Calculated properties

a mean-field microkinetic model on RPBE//rev-vdW-DF2 (worse than guessing on published processes) predicts that thermal Pt ALD on a Pt(111) surface with CpPtMe3 as precursor and H₂O₂ as co-reactant (doses: 10 Pa for 2 s then 100 Pa for 10 s, with 5 s purges) (remark: this model missed its lab check; the precursor already loosens a ligand as it lands; the model has no sink for the precursor's carbon, so any that stays limits growth; saturation is unsure, as dense layers rebuild the surface; etching; that may be false, as this functional puts deposition too far uphill; etching may be this functional's error) has a net Pt growth per cycle (300 °C) of -1.2 atoms/nm² and a net Pt growth per cycle (400 °C) of -7.5 atoms/nm².